First-principles data

With MACE-MPA-0 (machine-learned potential), we obtain for tetragonal ordered Mg0.5Cd0.25Zn0.25Se (space group I-42m, no. 121) a shear modulus (Hill average) of 18.07 GPa, a Young's modulus (Hill average) of 47.93 GPa, an elastic constant C11 of 60.90 GPa, an elastic constant C12 of 39.61 GPa, an elastic constant C13 of 39.00 GPa and an elastic constant C33 of 57.94 GPa.